{"compound": "NaI", "system": "thin (110)-oriented layer, about 11 Å thick", "method": "PBEsol+D3(BJ)", "ionization potential [eV]": 5.38}
{"compound": "HT-clinoenstatite MgSiO3(001) slab", "system": "9.8 Å film", "method": "DFT-PBEsol", "ionization potential [eV]": 6.20}
{"compound": "M'-YTaO4(010) slab", "space_group": "P2/c", "system": "5.5 Å film", "method": "r2SCAN+D3(BJ)", "ionization potential [eV]": 7.97}
{"compound": "rutile-type ZnF2(001) slab", "system": "7.8 Å film", "method": "DFT (LDA)", "ionization potential [eV]": 7.48}
{"compound": "ordered CdS0.5Se0.5(11-20) slab", "space_group": "P3m1", "system": "6.4 Å film", "method": "PBE+D3(BJ)", "ionization potential [eV]": 5.96}
{"compound": "hexagonal LiZnSb(10-10) slab", "space_group": "P63mc", "system": "15.5 Å film", "method": "DFT-PBE", "ionization potential [eV]": 4.23}
{"compound": "Tl2TiF6", "space_group": "P-3m1", "system": "(11-20) surface, 11.8 Å film", "method": "DFT-PBEsol", "ionization potential [eV]": 7.63}
{"compound": "ordered Sb2Se1.5Te1.5(010) slab", "space_group": "C2/m", "system": "4.1 Å film", "method": "DFT (r2SCAN)", "ionization potential [eV]": 5.25}
{"compound": "gamma-LiAlO2(001) slab", "system": "7.8 Å film", "method": "PBE+D3", "ionization potential [eV]": 6.40}
{"compound": "SiGe", "space_group": "Amm2", "system": "(010) surface, 5.9 Å film, hydrogen-capped", "method": "hybrid DFT (HSE06)", "ionization potential [eV]": 5.08}
{"compound": "ordered Al0.75Ga0.25P(010) slab", "space_group": "Cm", "system": "9.6 Å film", "method": "DFT-PBE", "ionization potential [eV]": 5.72}
{"compound": "zinc-blende GaN(110) slab", "system": "6.4 Å film", "method": "DFT-PBE", "ionization potential [eV]": 5.68, "experiment": "GaN (P63mc): ionisation energy 7.5 eV (p-type; sum of electron affinity and band gap)"}